compound & system & theory & Wiberg index of the antimony–oxygen bond to the ligand & smallest Sb–O(hydroxide) Wiberg bond index (WBI) & maximum Sb–OH Wiberg bond index & minimum Sb–water Wiberg bond order & highest Wiberg bond index (WBI) between Sb and a coordinated water molecule \\
\hline
neutral complex [Sb(NO3)(OH)2(H2O)2] in water & distorted square pyramidal, singlet, ligand bound by 1 O; ligand, in any protonation state: nitrate & ωB97M-V/SMD//B3LYP-D4 with no outer waters & 0.28 & 0.71 & 0.74 & 0.09 & 0.27 \\